DFT results

We ran GGA-PBE on Li₆BeSi₂ in P3m1 and found that its net spin moment is 0.0 μB per atom.

We ran r2SCAN+D4 on Hg₃SO₄ in P-1 and found that its net spin moment is 0.0 μB per atom.

When chalcopyrite AISe is calculated with HSE06 hybrid DFT, the net spin moment is 0.0 μB per atom.

We ran r2SCAN meta-GGA on Y₂Co₉Ni₆Cu₂ in C2/m and found that its net spin moment is 1.0 μB per atom.